Simulation summary

## NiFeTa4O12 (nickel iron tantalum oxide) in Cmmm
r2SCAN+U results
θ_CW: -9.8 K

## Ho2SiO4Se in Pbcm
r²SCAN results
electron effective mass along a: 1.3 mₑ
effective mass of electrons along the crystallographic c axis: 1.4 mₑ
m_e* along b: 2.0 mₑ

## KPbBiSe3 (potassium lead bismuth selenide) in P21/m
r2SCAN+rVV10 results
energy separation between the two highest valence bands: 0.07 eV

## Ca2Zn2GeSi in P-6m2
r²SCAN results
number of electrons in occupied 3d states per Zn atom: 10
zinc 3d band centre (filled states only, Fermi level at zero): -7.95 eV
number of electrons in occupied 4s states per Ge atom: 1.7
germanium 4s band centre (filled states only, Fermi level at zero): -8.89 eV
number of electrons in occupied 4p states per Ge atom: 4.3
germanium 4p band centre (filled states only, Fermi level at zero): -2.53 eV

## YTa(PO4)2(SO4) in Cc
r²SCAN results
crystallographic density D_x: 3.52 g/cm^3

## intermetallic Nb2MnCo9 in P4/mmm
r²SCAN results
d_NN(Co–Co): 2.54 angstrom
distance between the nearest manganese and cobalt atoms: 2.54 angstrom
distance between the nearest niobium and cobalt atoms: 2.54 angstrom

## La5B2O2N4 in C2/m
r²SCAN results
unscreened intraband plasma energy: 2.75 eV
lowest unscreened intraband plasma energy over electric-field directions: 1.85 eV
lowest bulk plasmon energy: 1.98 eV
energy width of the transparent range above the plasmon: 0.00 eV
solar absorptivity of the opaque material: 61 %
luminous transmittance T_lum for a 10 nm thin film: 78 %

## KEuP4O12 in P21
r²SCAN results
electron effective mass m_n* (density of states): 11 mₑ
effective density of states at the conduction band edge at 300 K: 9e+20 per cm³
ΔE to next CB (same spin): 0.00 eV
energy of the opposite-spin conduction band minimum above the CBM: 3.84 eV
hole effective mass m_p*: 14 mₑ
valence band DOS mass: 10 mₑ

## NaBaSeF in P4/nmm
r2SCAN+rVV10 results
ab-plane effective electron mass: 0.35 mₑ
effective mass of electrons along the crystallographic c axis: 0.46 mₑ

## Na4Ca2GeAs4 in Cc
r2SCAN+rVV10 results
formation energy per atom: -0.81 eV per atom

## RbNaMgP2O7 in Cmc21
r²SCAN results
electron effective mass m_n* (density of states): 0.56 mₑ
effective density of states at the conduction band edge at 300 K: 1.1e+19 per cm³
splitting between the lowest and second-lowest conduction bands: 1.40 eV
hole effective mass m_p*: 4.0 mₑ
valence band DOS mass: 11 mₑ
N_V (300 K): 9.6e+20 per cm³

## Ca3Sc2(SeO3)6 in R-3c
r²SCAN results
K/μ: 1.91
v_l: 4.84 km s⁻¹
v_t: 2.69 km s⁻¹
average acoustic velocity: 3.00 km s⁻¹
Debye temperature: 363 K
theoretical minimum κ_L: 0.94 W/m·K